Calculated properties

- a-SiO$_{2}$ with a low mass density, one Xe atom, at one cell's bottleneck, in a ring of 10 Si and 10 O atoms, centred 2.88 Å from the nearest atom of the undisturbed glass, closest contact Xe to O 3.08 Å: PBE0-D3(BJ) on r²SCAN+rVV10 geometries (remark: not checked against measurements; the glass is a bond-switching model; the top is approximate, as no saddle converged) energy barrier for permeation from the gas phase to the highest saddle point on the most favourable path through the glass 0.17 eV, migration energy E$_{m}$ (deepest site to the peak of the lowest-barrier path across the glass) 0.60 eV
- Si$_{32}$C$_{16}$O$_{48}$H$_{32}$ supercell representing OSG (SiCOH) with one CH$_{2}$ bridge per three oxygen bridges, one NH3 molecule, at one cell's bottleneck, centred 1.92 Å from the nearest atom of the undisturbed glass, closest contact H to H 1.93 Å: r²SCAN+rVV10 (remark: not checked against measurements; the glass is a bond-switching model; a lower path may be missing; the top is approximate, as no saddle converged) energy barrier for permeation from the gas phase to the highest saddle point on the most favourable path through the glass 0.63 eV, migration energy E$_{m}$ (deepest site to the peak of the lowest-barrier path across the glass) 1.14 eV, ZPE correction to the permeation barrier 0.14 eV